Computed values

ordered Mg₀.₂₅Cd₀.₅Zn₀.₂₅Te₀.₅Se₀.₅ [No. 1]
functional: DFT (PBEsol)
m_e*: 0.10 m0

Mo2SeTe3 [Pm], sheet, 2 layers
functional: PBE+D3(BJ)
average nearest-neighbor distance ⟨d_NN⟩: 2.657 Å
separation of the outermost nuclei along the surface normal: 23.58 Å
mean interlayer spacing ⟨d⟩: 13.14 Å